Calculated properties

Rh$_{2}$Sc$_{3}$Zn (#123) | MACE-MPA-0 (machine-learned potential) | Voigt–Reuss–Hill shear modulus: 44.33 GPa | Young's modulus (Voigt–Reuss–Hill average): 115.4 GPa | elastic stiffness constant C$_{11}$: 150.5 GPa | elastic stiffness constant C$_{12}$: 78.42 GPa | elastic stiffness constant C$_{13}$: 68.89 GPa | elastic stiffness constant C$_{33}$: 138.1 GPa
F$_{6}$K$_{2}$MgZn (#225) | PET-MAD-S 1.6 (machine-learned potential) | Voigt–Reuss–Hill shear modulus: 45.47 GPa | Young's modulus (Voigt–Reuss–Hill average): 115.1 GPa | maximum zone-centre vibrational frequency of the computational cell: 535.4 cm⁻¹ | energy relative to the composition-weighted average of KZnF$_{3}$ and KMgF$_{3}$ in their Pm$\bar{3}$m forms: 1.347 meV atom⁻¹ | Poisson's ratio (Hill): 0.266 | longitudinal wave speed c$_{L}$ in a polycrystal: 6.264 km/s